First-principles data

rev-vdW-DF2 predicts that Pd5Au2Cu (I4/mmm) has a density of electronic states g(E) within roughly 0.4 eV on either side of the Fermi level of 1.111 states/eV per atom.
r2SCAN gives a neutral Cu-site vacancy (4-fold site) in Sr2AgCu3As4 (#115) (30-atom supercell) a density of electronic states g(E) within roughly 0.4 eV on either side of the Fermi level of 0.368 states/eV per atom.
PBEsol predicts that Bi substituting for Nb in Hf3NbN4 (#166) (1-in-4 replacement) has a density of electronic states g(E) within roughly 0.4 eV on either side of the Fermi level of 0.341 states/eV per atom.
vdW-DF2 predicts that YTa7Se4 (#38) (middle dopant pair) has a density of electronic states g(E) within roughly 0.4 eV on either side of the Fermi level of 0.603 states/eV per atom.
r2SCAN gives Pd substituting for Au (8-fold site) in Zr4NbAu3 (P4/mmm) (1 in 12) a density of electronic states g(E) within roughly 0.4 eV on either side of the Fermi level of 1.059 states/eV per atom.
PBEsol gives a neutral W-on-Mo antisite defect (site 4 of 4) in W5Mo7 (#10) (24-atom supercell) a density of electronic states g(E) within roughly 0.4 eV on either side of the Fermi level of 0.573 states/eV per atom.
LDA predicts that Ta6PtSn (#200) has a density of electronic states g(E) within roughly 0.4 eV on either side of the Fermi level of 1.125 states/eV per atom.
r2SCAN gives BaLaTi2O6 (#123) a density of electronic states g(E) within roughly 0.4 eV on either side of the Fermi level of 0.272 states/eV per atom.
HSE06 predicts that Ti substituting for Hf in Co2HfSi2 (#139) (1-in-5 replacement) has a density of electronic states g(E) within roughly 0.4 eV on either side of the Fermi level of 0.294 states/eV per atom.
r2SCAN gives Hf2VPtN (#123) a density of electronic states g(E) within roughly 0.4 eV on either side of the Fermi level of 0.676 states/eV per atom.
r2SCAN gives Y2RhAl8 (#123) a density of electronic states g(E) within roughly 0.4 eV on either side of the Fermi level of 0.271 states/eV per atom.
r2SCAN gives Ge substituting for Ti in Cr3Si-type Ti3Pt (1-in-24 replacement) a density of electronic states g(E) within roughly 0.4 eV on either side of the Fermi level of 1.074 states/eV per atom.
HSEsol gives a neutral Al-site vacancy (next to 2 Ag, 4 Al and 6 Ti) in Ti3AgAl4 (#10) (32-atom supercell) a density of electronic states g(E) within roughly 0.4 eV on either side of the Fermi level of 0.545 states/eV per atom.
SG4 predicts that O substituting for F in Rb2NbF6 (P-3m1) (1 in 18) (remark: doubtful: the cells may differ in a second way, such as a distortion that only some of them made, so their differences needn't come from the stated change) has a density of electronic states g(E) within roughly 0.4 eV on either side of the Fermi level of 0.081 states/eV per atom.
LDA predicts that Hf substituting for Zr (site 2 of 2) in Zr4GaC2P (#187) (6.25% Hf-doped) has a density of electronic states g(E) within roughly 0.4 eV on either side of the Fermi level of 0.429 states/eV per atom.
LDA gives InB3P4 (#115) a density of electronic states g(E) within roughly 0.4 eV on either side of the Fermi level of 0.119 states/eV per atom.
HSEsol gives Fe substituting for Mo in Mo4MnB2Si (#69) (1-in-16 replacement) (remark: not the ground state) a density of electronic states g(E) within roughly 0.4 eV on either side of the Fermi level of 0.381 states/eV per atom, a spin polarization near the Fermi level of 21.55 %, a total spin magnetic moment of the cell of 14.75 μB and a largest on-site spin moment of 3.238 μB.
HSE06 predicts that La substituting for Ca in CaPtSiGe2 (#107) (10% La-doped) has a density of electronic states g(E) within roughly 0.4 eV on either side of the Fermi level of 0.288 states/eV per atom.
TM predicts that Au substituting for Co in VIrCoGa (#216) (1-in-8 replacement) has a density of electronic states g(E) within roughly 0.4 eV on either side of the Fermi level of 0.559 states/eV per atom, a spin polarization near the Fermi level of 53.84 %, a total spin magnetic moment of the cell of 15.65 μB and a largest on-site spin moment of 1.491 μB.
r²SCAN+rVV10 gives neutral H in an interstitial position in TaCo6Al (#187) (24-atom supercell) a density of electronic states g(E) within roughly 0.4 eV on either side of the Fermi level of 0.885 states/eV per atom, a spin polarization near the Fermi level of -66.51 %, a total spin magnetic moment of the cell of 18.77 μB and a largest on-site spin moment of 1.367 μB.
r²SCAN+SOC predicts that In substituting for Au in Hf4IrAu (P4/mmm) (25% In) has a density of electronic states g(E) within roughly 0.4 eV on either side of the Fermi level of 0.546 states/eV per atom.
r²SCAN+D3(BJ) predicts that a neutral Ag vacancy in Sr3Ag2Ga7 (C2/m) (36-atom cell) has a density of electronic states g(E) within roughly 0.4 eV on either side of the Fermi level of 0.368 states/eV per atom.
optPBE-vdW gives a neutral Pt-on-P antisite defect in BaPt2P (#141) (32-atom supercell) a density of electronic states g(E) within roughly 0.4 eV on either side of the Fermi level of 0.343 states/eV per atom.
r²SCAN+D3(BJ)-ATM predicts that Rh substituting for Si in CsCl-type RuSi (#221) (1-in-16 replacement) has a density of electronic states g(E) within roughly 0.4 eV on either side of the Fermi level of 0.223 states/eV per atom.
HSE06 gives K substituting for Ba (site 2 of 4) in Ba7Al13 (#164) (1-in-14 replacement) (remark: doubtful: this method may have relaxed the cell to another structure than the given one) a density of electronic states g(E) within roughly 0.4 eV on either side of the Fermi level of 0.331 states/eV per atom.
AM05 predicts that Pt substituting for Rh (next to 12 Rh) in RuRh (#164) (25% Pt-doped) has a density of electronic states g(E) within roughly 0.4 eV on either side of the Fermi level of 1.168 states/eV per atom.
SG4 predicts that a neutral Co-on-Ru antisite defect in Ru4Ir4Co (#139) (27-atom supercell) has a density of electronic states g(E) within roughly 0.4 eV on either side of the Fermi level of 1.045 states/eV per atom.
PBEsol gives a neutral Ni-site vacancy (site 1 of 4) in Fe2Ni9Zn (#123) (48-atom supercell) a density of electronic states g(E) within roughly 0.4 eV on either side of the Fermi level of 0.859 states/eV per atom, a spin polarization near the Fermi level of -43.77 %, a total spin magnetic moment of the cell of 40.21 μB and a largest on-site spin moment of 2.778 μB.
SOGGA11 predicts that W substituting for Mn (next to 3 Hf, 6 Mn and 3 Ti) in HfTi2Mn8Zn (#156) (4.17% W-doped) has a density of electronic states g(E) within roughly 0.4 eV on either side of the Fermi level of 1.267 states/eV per atom.
r²SCAN+D3(BJ) gives a neutral S-site vacancy (site 4 of 7) in Hf3TaS7Se (#156) (36-atom supercell) a density of electronic states g(E) within roughly 0.4 eV on either side of the Fermi level of 0.202 states/eV per atom.
GFN1-xTB (tight binding) predicts that Cl substituting for S (site 1 of 3) in Ti3InS6 (#164) (1-in-24 replacement) has a density of electronic states g(E) within roughly 0.4 eV on either side of the Fermi level of 1.719 states/eV per atom.
r²SCAN+SOC predicts that A15 Nb3Si (#223) has a density of electronic states g(E) within roughly 0.4 eV on either side of the Fermi level of 1.044 states/eV per atom.